r²SCAN run on Al4 Ba1 Cu9 (R3̄m) finished: surface energy for the energetically favored orientation and termination = 0.35 J m-2, work function of the most stable termination of the lowest-energy surface = 2.80 eV
r2SCAN+rVV10 run on Cs1 Ge6 Nb24 Te24 (P2/m) finished: elongation of the Wulff polyhedron = 6.36, flatness of the Wulff construction = 1.13, area fraction of the dominant facet family in the Wulff shape = 38 %, mean surface energy of the equilibrium morphology = 0.24 J m-2, E_form (5 nm NP) = -0.547 eV/atom, sphericity (Wulff construction) = 0.65
r²SCAN run on Co3 Cs8 Fe1 N14 Re1 W3 (P1) finished: volume per atom = 21.2 Å³/atom
r²SCAN run on Mo1 O48 Sn16 Ta1 Zr6 (P3̄1m), (101̄1) slab finished: surface energy γ = 1.24 J m-2
r2SCAN+rVV10 run on Ga3 Lu1 S7 Sr1 (P31c) finished: volume per atom = 23.0 Å³/atom
r²SCAN run on Sm2HfN3 (C2/m), (131) surface (remark: on (131), with the saddle 0.31 eV below the gas) finished: dissociative adsorption barrier of gas-phase NH₃ (r2SCAN) = 0.00 eV
r²SCAN run on Pd7 Se4 (P2₁2₁2) finished: ΔEf = -0.30 eV/atom
r²SCAN run on Au1 Pd1 Sc2 (Fm3̄m) finished: volume per atom = 18.6 Å³/atom
HSE run on GaVO₄ (gallium orthovanadate) (C222₁) finished: calculated Eg = 4.85 eV
r²SCAN run on Ac2 O2 Te1 (P3̄m1) finished: volume per atom = 25.1 Å³/atom
HSE06+D3 run on PbS (lead monosulfide) (Pnma) finished: calculated Eg = 1.70 eV; vs experimental value: PbS (Fm-3m): band gap 0.41 eV (bulk)
r2SCAN+rVV10 run on Al1 In1 Te2 (C2/c) finished: crystallographic density Dx = 4.98 g cm⁻³, energy above the convex hull of competing phases = 50 meV/atom, cohesive energy = 3.25 eV/atom
r²SCAN run on N3 Nb1 Ta2 (P6̄2m) finished: ΔEf = -1.36 eV/atom
r2SCAN+rVV10 run on ErNb4Se8 (P-6m2) finished: ΔEf = -1.26 eV/atom
the study of a defect (r2SCAN, against HSE06's band edges) run on Li1 S2 Ta1 (R3m), Hᵢ defect finished: E_f(defect) at EF = (EV + EC)/2 for the most favorable chemical potentials = 1.65 eV
r²SCAN run on Fe4AlSi (P3m1) finished: volume per atom = 11.6 Å³/atom
r²SCAN run on CsSc2Zr14Ga4Si10Sb2 (Cmmm) finished: surface energy for the energetically favored orientation and termination = 0.26 J m-2, work function of the most stable termination of the lowest-energy surface = 1.83 eV
r²SCAN run on γ-cadmium dihydroxide finished: STH level depth = 0.99 eV, energy gain upon hole self-trapping = 0.33 eV
r²SCAN run on Al2 Bi1 O6 Y1 (Pmc2₁) finished: magnetic moment = 0.00 Bohr magnetons per atom
r²SCAN run on N4 Sr1 Zr3 (R3̄m) finished: mean surface energy of the equilibrium morphology = 1.20 J m-2, area fraction of the dominant facet family in the Wulff shape = 77 %, flatness of the Wulff construction = 1.2, elongation of the Wulff polyhedron = 1, sphericity (Wulff construction) = 0.84, E_form (5 nm NP) = -1.616 eV/atom
r²SCAN run on monazite-type bismuth orthophosphate (P2₁/c), (110) slab finished: surface energy γ = 0.46 J m-2
r²SCAN run on Cu1 Nd3 S7 Si1 (P6₃) finished: crystallographic density Dx = 4.78 g cm⁻³, energy above the convex hull of competing phases = -58 meV/atom; vs experimental value: density 4.901 g/cm³ (hexagonal, calculated from X-ray cell)
r²SCAN run on La15 O24 Tl1 (R3̄) finished: volume per atom = 18.2 Å³/atom
r²SCAN run on Be4SeS3 (Pmn21) finished: volume per atom = 15.1 Å³/atom